{"compound": "Bi₂Te", "space_group": "P3̄m1, #164", "method": "r²SCAN+rVV10", "phonon contribution to the Helmholtz free energy (T = 50 K) [meV per atom]": 12, "phonon contribution to the Helmholtz free energy (T = 100 K) [meV per atom]": 1, "phonon contribution to the Helmholtz free energy (T = 200 K) [meV per atom]": -36, "phonon contribution to the Helmholtz free energy (T = 298 K) [meV per atom]": -85, "phonon contribution to the Helmholtz free energy (T = 600 K) [meV per atom]": -279, "phonon contribution to the Helmholtz free energy (T = 1000 K) [meV per atom]": -598}
{"compound": "BaFe₂(P₂O₇)F₂", "space_group": "Pmmn, #59", "method": "r²SCAN+U", "phonon contribution to the Helmholtz free energy (T = 50 K) [meV per atom]": 78, "phonon contribution to the Helmholtz free energy (T = 100 K) [meV per atom]": 76, "phonon contribution to the Helmholtz free energy (T = 200 K) [meV per atom]": 66, "phonon contribution to the Helmholtz free energy (T = 298 K) [meV per atom]": 49, "phonon contribution to the Helmholtz free energy (T = 600 K) [meV per atom]": -39, "phonon contribution to the Helmholtz free energy (T = 1000 K) [meV per atom]": -207}
{"compound": "CaMnTeO₆", "space_group": "P312, #149", "method": "r²SCAN+U", "phonon contribution to the Helmholtz free energy (T = 50 K) [meV per atom]": 76, "phonon contribution to the Helmholtz free energy (T = 100 K) [meV per atom]": 75, "phonon contribution to the Helmholtz free energy (T = 200 K) [meV per atom]": 68, "phonon contribution to the Helmholtz free energy (T = 298 K) [meV per atom]": 54, "phonon contribution to the Helmholtz free energy (T = 600 K) [meV per atom]": -21, "phonon contribution to the Helmholtz free energy (T = 1000 K) [meV per atom]": -176}
{"compound": "ice XI (H₂O)", "method": "r²SCAN+rVV10", "phonon contribution to the Helmholtz free energy (T = 50 K) [meV per atom]": 235, "phonon contribution to the Helmholtz free energy (T = 100 K) [meV per atom]": 234, "phonon contribution to the Helmholtz free energy (T = 200 K) [meV per atom]": 228, "phonon contribution to the Helmholtz free energy (T = 298 K) [meV per atom]": 218, "phonon contribution to the Helmholtz free energy (T = 600 K) [meV per atom]": 168, "phonon contribution to the Helmholtz free energy (T = 1000 K) [meV per atom]": 67}
{"compound": "RhBr₃", "space_group": "C2/m, #12", "method": "r²SCAN+rVV10", "phonon contribution to the Helmholtz free energy (T = 50 K) [meV per atom]": 28, "phonon contribution to the Helmholtz free energy (T = 100 K) [meV per atom]": 23, "phonon contribution to the Helmholtz free energy (T = 200 K) [meV per atom]": 1, "phonon contribution to the Helmholtz free energy (T = 298 K) [meV per atom]": -32, "phonon contribution to the Helmholtz free energy (T = 600 K) [meV per atom]": -177, "phonon contribution to the Helmholtz free energy (T = 1000 K) [meV per atom]": -428}
{"compound": "Sc6Al2O", "space_group": "Fm-3m", "method": "r²SCAN", "phonon contribution to the Helmholtz free energy (T = 50 K) [meV per atom]": 39, "phonon contribution to the Helmholtz free energy (T = 100 K) [meV per atom]": 37, "phonon contribution to the Helmholtz free energy (T = 200 K) [meV per atom]": 23, "phonon contribution to the Helmholtz free energy (T = 298 K) [meV per atom]": -1, "phonon contribution to the Helmholtz free energy (T = 600 K) [meV per atom]": -117, "phonon contribution to the Helmholtz free energy (T = 1000 K) [meV per atom]": -329}
{"compound": "PbTeF₆", "space_group": "P2₁/c, #14", "method": "r²SCAN", "phonon contribution to the Helmholtz free energy (T = 50 K) [meV per atom]": 42, "phonon contribution to the Helmholtz free energy (T = 100 K) [meV per atom]": 38, "phonon contribution to the Helmholtz free energy (T = 200 K) [meV per atom]": 19, "phonon contribution to the Helmholtz free energy (T = 298 K) [meV per atom]": -9, "phonon contribution to the Helmholtz free energy (T = 600 K) [meV per atom]": -135, "phonon contribution to the Helmholtz free energy (T = 1000 K) [meV per atom]": -359}
{"compound": "Ca₂MgSe₃", "space_group": "Immm, #71", "method": "r²SCAN", "phonon contribution to the Helmholtz free energy (T = 50 K) [meV per atom]": 28, "phonon contribution to the Helmholtz free energy (T = 100 K) [meV per atom]": 24, "phonon contribution to the Helmholtz free energy (T = 200 K) [meV per atom]": 4, "phonon contribution to the Helmholtz free energy (T = 298 K) [meV per atom]": -28, "phonon contribution to the Helmholtz free energy (T = 600 K) [meV per atom]": -167, "phonon contribution to the Helmholtz free energy (T = 1000 K) [meV per atom]": -411}
{"compound": "NiPdO₃", "space_group": "R3̄, #148", "method": "r²SCAN+U", "phonon contribution to the Helmholtz free energy (T = 50 K) [meV per atom]": 72, "phonon contribution to the Helmholtz free energy (T = 100 K) [meV per atom]": 71, "phonon contribution to the Helmholtz free energy (T = 200 K) [meV per atom]": 65, "phonon contribution to the Helmholtz free energy (T = 298 K) [meV per atom]": 52, "phonon contribution to the Helmholtz free energy (T = 600 K) [meV per atom]": -24, "phonon contribution to the Helmholtz free energy (T = 1000 K) [meV per atom]": -179}
{"compound": "Mg₃ZnSe₄", "space_group": "P4̄3m, #215", "method": "r²SCAN+rVV10", "phonon contribution to the Helmholtz free energy (T = 50 K) [meV per atom]": 33, "phonon contribution to the Helmholtz free energy (T = 100 K) [meV per atom]": 29, "phonon contribution to the Helmholtz free energy (T = 200 K) [meV per atom]": 10, "phonon contribution to the Helmholtz free energy (T = 298 K) [meV per atom]": -19, "phonon contribution to the Helmholtz free energy (T = 600 K) [meV per atom]": -152, "phonon contribution to the Helmholtz free energy (T = 1000 K) [meV per atom]": -387}
{"compound": "Y₂In", "space_group": "P6₃/mmc, #194", "method": "r²SCAN", "phonon contribution to the Helmholtz free energy (T = 50 K) [meV per atom]": 19, "phonon contribution to the Helmholtz free energy (T = 100 K) [meV per atom]": 12, "phonon contribution to the Helmholtz free energy (T = 200 K) [meV per atom]": -15, "phonon contribution to the Helmholtz free energy (T = 298 K) [meV per atom]": -55, "phonon contribution to the Helmholtz free energy (T = 600 K) [meV per atom]": -220, "phonon contribution to the Helmholtz free energy (T = 1000 K) [meV per atom]": -499}
{"compound": "Zn₂Sc₂O₅", "space_group": "R3m, #160", "method": "r²SCAN", "phonon contribution to the Helmholtz free energy (T = 50 K) [meV per atom]": 63, "phonon contribution to the Helmholtz free energy (T = 100 K) [meV per atom]": 61, "phonon contribution to the Helmholtz free energy (T = 200 K) [meV per atom]": 52, "phonon contribution to the Helmholtz free energy (T = 298 K) [meV per atom]": 35, "phonon contribution to the Helmholtz free energy (T = 600 K) [meV per atom]": -53, "phonon contribution to the Helmholtz free energy (T = 1000 K) [meV per atom]": -226}
{"compound": "Mn₃AlB₄", "space_group": "Pmmm, #47", "method": "r²SCAN", "phonon contribution to the Helmholtz free energy (T = 50 K) [meV per atom]": 80, "phonon contribution to the Helmholtz free energy (T = 100 K) [meV per atom]": 80, "phonon contribution to the Helmholtz free energy (T = 200 K) [meV per atom]": 74, "phonon contribution to the Helmholtz free energy (T = 298 K) [meV per atom]": 62, "phonon contribution to the Helmholtz free energy (T = 600 K) [meV per atom]": -7, "phonon contribution to the Helmholtz free energy (T = 1000 K) [meV per atom]": -153}
{"compound": "Ba₃In₂P₄", "space_group": "Pnnm, #58", "method": "r²SCAN+rVV10", "phonon contribution to the Helmholtz free energy (T = 50 K) [meV per atom]": 28, "phonon contribution to the Helmholtz free energy (T = 100 K) [meV per atom]": 23, "phonon contribution to the Helmholtz free energy (T = 200 K) [meV per atom]": 1, "phonon contribution to the Helmholtz free energy (T = 298 K) [meV per atom]": -33, "phonon contribution to the Helmholtz free energy (T = 600 K) [meV per atom]": -178, "phonon contribution to the Helmholtz free energy (T = 1000 K) [meV per atom]": -430}
{"compound": "Ca₂CuF₆", "space_group": "Cmce, #64", "method": "r²SCAN", "phonon contribution to the Helmholtz free energy (T = 50 K) [meV per atom]": 49, "phonon contribution to the Helmholtz free energy (T = 100 K) [meV per atom]": 47, "phonon contribution to the Helmholtz free energy (T = 200 K) [meV per atom]": 36, "phonon contribution to the Helmholtz free energy (T = 298 K) [meV per atom]": 16, "phonon contribution to the Helmholtz free energy (T = 600 K) [meV per atom]": -86, "phonon contribution to the Helmholtz free energy (T = 1000 K) [meV per atom]": -279}
{"compound": "RbSb(SO₄)F₂", "space_group": "Pna2₁, #33", "method": "r²SCAN", "phonon contribution to the Helmholtz free energy (T = 50 K) [meV per atom]": 69, "phonon contribution to the Helmholtz free energy (T = 100 K) [meV per atom]": 65, "phonon contribution to the Helmholtz free energy (T = 200 K) [meV per atom]": 49, "phonon contribution to the Helmholtz free energy (T = 298 K) [meV per atom]": 25, "phonon contribution to the Helmholtz free energy (T = 600 K) [meV per atom]": -83, "phonon contribution to the Helmholtz free energy (T = 1000 K) [meV per atom]": -281}